DFT results

amorphous SiO2 with 4.1 OH per nm², reaction O-[C6H12BO2]* + MoCl5 → O-MoCl4* + [C6H12BO2]Cl at a full inhibitor layer of pinacolborane (bound by HBpin + H* → BC6H12O2* + H2; 2.8 per nm²), 1.45 nm² cell by r2SCAN+rVV10 (remark: one patch of a glass that a learned potential made; the reference layer relaxed to a lower form; the slab has a lower form) → B–Cl distance of the forming or breaking bond in the activated complex 1.94 Å, Mo–O distance of the forming or breaking bond in the activated complex 2.02 Å, B–O distance of the forming or breaking bond in the activated complex 2.13 Å, Mo–Cl distance of the forming or breaking bond in the activated complex 2.48 Å